Formula  Case  Functional  Remark  Initial-state O 1s binding-energy shift (relative to its element's mean in the defect-free film) [eV]  Initial-state O 1s binding-energy shift (relative to the same atom without the defect) [eV]
amorphous InGaZnO4 (cooled at 270 K/ps)  O atom (bonded to 3 Ga; 1.82 Å from the defect) at interstitial H (charge -1; as a hydroxyl; nearest metals Ga at 2.2 Å, Ga at 2.3 Å, Ga at 2.6 Å, Zn at 2.7 Å and Ga at 2.8 Å)  r2SCAN  not checked against measurements; a learned potential made the glass; metals trap two of the electrons, and in HSE06 such forms are almost never as stable as charge +1; includes a lasting rearrangement of the glass; without the cell's charged background, about 0.2 eV higher per unit of positive charge; with the core hole its sign may differ  0.53  0.65